Simulation summary

When Al$_{\mathrm{Si}}$-Ni$_{\mathrm{i}}$ in diamond cubic silicon (charge 0, spin 1/2, about Cs symmetry, nucleus: Si with 4 Si at 2.34 to 2.36 Å, 4.48 Å from the atom with the most spin, mean of 2 alike) is calculated with HSE06 (remark: rough, as it's sensitive to the k-mesh; the isotropic part lacks core polarization), the ²⁹Si isotropic hyperfine coupling constant is -6.69 MHz and the anisotropic ²⁹Si hyperfine constant b (A∥ = a + 2b) is -1.83 MHz.
We ran r2SCAN-D4//ωB97X-D3(BJ) on the gas-phase dissociation GeMe(OH) → Ge(OH) + CH3 (remark: not checked against measurements) and found that its 0 K bond dissociation energy is 2.60 eV.
When InGaZnO4 (R3m) with Sn on 25% of the In sites (3.1×10²¹ cm⁻³) (crystal with Ga and Zn in separate layers, periodic array of neutral dopants, at the undoped r2SCAN lattice, no spin-orbit coupling) is calculated with TASK on r2SCAN geometries (remark: not checked against measurements), the v$_{doped}$/v$_{undoped}$ (band velocity at the Fermi surface, supercell folding corrected) is 1, the band-unfolding weight on the Fermi surface is 90 %, the Sn band character at E$_F$ is 12 % and the host band weight on the substitution site before doping (at the Fermi surface) is 5.8 %.
We ran ωB97M(2)//PBE0-D3(BJ) on the gas-phase reaction Sn(iBu)4 → Sn(iBu)3 + iBu and found that its bond dissociation enthalpy at 298 K is 289.7 kJ/mol.